Formula	Space group	Case	Theory	Remark	Result
the reaction Al(C2H5)2(acac)* → Al(C2H5)(acac)* + C2H5* on Al/Cu-terminated θ-CuAl2(101)	-	acac: acetylacetonate	harmonic transition-state theory on r²SCAN+rVV10//rev-vdW-DF2	the same calculation in rev-vdW-DF2 missed its lab check on barriers; the saddle has no imaginary mode on a rigid slab; the surface itself rearranges; the barrier may be too low, as DFT didn't follow the whole path; the barrier may be far too high, as the path may not begin at the reactant's lowest pose	log10 kf(200 °C) in s⁻¹ 1.2; log10 kf(300 °C) in s⁻¹ 3.1; log10 kf(400 °C) in s⁻¹ 4.5; log10 of the reverse reaction rate per site in s⁻¹ at unit coverages and 300 °C -3.4; log10 of the reactive uptake coefficient per gas-surface collision at T = 300 °C -5.3
a-SiO2 slab with a surface OH concentration of 4.1 per nm²	-	reaction (O)2SiHCl* + H2O → (O)2SiH(OH)* + HCl (co-reactant's ligand exchange; following O-H* + SiHCl3 → O-SiHCl2* + HCl and then O-H* + O-SiHCl2* → (O)2SiHCl* + HCl; the grafted Si is bonded to two O of the surface), slab area 1.45 nm² per cell	transition-state theory on HSE06-D3(BJ)//r²SCAN+rVV10 with a ωB97M-V cluster correction	r2SCAN+rVV10 missed its lab check on barriers; one patch of a glass that a learned potential made; the saddle may be that of another motion	log10 of the rate constant (s⁻¹) for reaction from the adsorbed state at 300 °C 3.1; log10 of the rate constant (s⁻¹) for reaction from the adsorbed state at 400 °C 4.1
V2N	P-31m	B_i, alternative low-energy configuration, B coordinated to 6 V and 2 N, 1.96 Å from the closest V site of the defect-free lattice	r²SCAN+rVV10 on rescaled r²SCAN geometries	not checked against measurements; the lowest interstitial has a host atom off its site, which may take a high barrier to reach	ZPE-uncorrected site energy measured from the r2SCAN-preferred boron site (coordination of 6 V and 1 N, host nitrogen displaced off the lattice sites) 0.14 eV
near-interface V_Ga at SiO2/GaN(1-100)	-	6.2 Å into the GaN from interface 2, at a site bonded to 4 N, Fermi level at the VBM of GaN, against α-Ga	HISS	one site in one model; a broken-symmetry spin state; a hybrid's energy for a metal is a doubtful reference; not checked against measurements	ΔEf, charge state +1 6.77 eV
amorphous In-Ga-Zn oxide (In:Ga:Zn = 5:1:6)	-	O atom (neighbours Zn at 1.96 Å (which has 5 O), Zn at 1.98 Å (3 O), Zn at 1.99 Å (5 O), Zn at 2.30 Å (5 O), Zn at 2.44 Å (5 O); 3.79 Å from the defect) at an O vacancy holding one H (charge -1; as H on metal; the missing O was bonded to 2 In and 2 Zn; nearest metals Zn at 2.0 Å, In at 2.0 Å, Zn at 2.2 Å, In at 2.4 Å and Zn at 3.1 Å)	LAK on r²SCAN geometries	such values missed their lab check; a learned potential made the glass; it may ionize in a larger cell; metals trap two of the electrons, and in HSE06 such forms are almost never as stable as charge +1	oxygen-17 quadrupolar coupling C_Q -1.70 MHz; ηQ 0.61
Zn4SeS3	P-43m	Sb_Zn, chemically ordered alloy, elemental reservoirs (Δμi = 0 for all species)	HSE06 hybrid DFT	not checked against measurements	formation energy at the VBM for charge state -1 6.57 eV
BN	F-43m	Co_B, total spin moment of 1 μB in the +1 charge state and 2 μB in the 0 charge state	r2SCAN meta-GGA	the carrier changes its orbital on the way; such barriers missed their lab check, and real ones can be far lower	Marcus activation energy for hole capture by the defect in charge state 0 0.13 eV
bare monoclinic HfO2(001)	-	C atom (bonded to O and 2 C, and to O of the surface) of intact adsorbed hexafluoroacetylacetone (enol), coverage 0.95 per nm²	HSE06 ΔSCF on r²SCAN+rVV10 geometries	its lab check passed, but had no case like this; the surface is metastable, as it has a lower form; at best metastable, as a reacted form is lower; a bond of the surface opens	C 1s core ionization energy (relative to the vacuum level of the surface with no adsorbate, calibrated using one experimental peak) 294.64 eV
H2O2 cleavage of the Si–N bond in Si(NHSiH3)2(OH)–NHSiH3 (Si3N4 cluster model) in aqueous solution, without O–O bond scission	-	3 extra explicit H2O, [etchant] = 1 M, associative alternative to the lowest pathway found	PBE0-D3(BJ)/SMD//B3LYP-D4	this method missed its lab check; ωB97M-V's Si-N barriers are far below those from measured etch rates	ΔG‡ at 25 °C (maximum rise in G from the reactants or any prior minimum) 95.3 kJ/mol
adsorbate-free wurtzite-type ZnO(10-10)	-	C atom (in CH3; bonded to 3 H, and to Zn of the surface) of the adsorbed product of the step AlMe3 → AlMe2* + Me*, surface coverage 0.75 nm⁻²	r²SCAN on r²SCAN+rVV10 geometries	the product may have lower forms	ground-state Bader charge of C -0.24 e; q_Bader(C) with the core hole (hole charge included) -1.17 e; ΔN_Bader of the adsorbate (core-hole state minus ground state, overestimates charge transfer) 0.39
Ga3AlP4	P-43m	Cr_i, atomically ordered alloy	r²SCAN with HSE06 band edges	a lower state may be missing; less sure for a partly filled d or f shell	(0/+1) thermodynamic transition level above the valence band edge 2.22 eV; (0/+1) thermodynamic transition level below the conduction band edge 0.07 eV
AlAs	F-43m	interstitial H at the core of the 90° Shockley partial dislocation with As core atoms, Burgers vector 1/6⟨112⟩, line along ⟨110⟩, glide plane (111), core structure: glide set, with the double-period reconstruction, one defect per 16.1 Å of line	r2SCAN meta-GGA	not checked against measurements	+1/-1 charge-state transition energy in the bulk crystal, away from the dislocation, referenced to the bulk valence band edge 0.81 eV